Formula	Space group	System	Functional	γ_surf [J m⁻²]
W3MoSi8(010)	Cmmm	3.9 Å film	DFT-PBE	2.34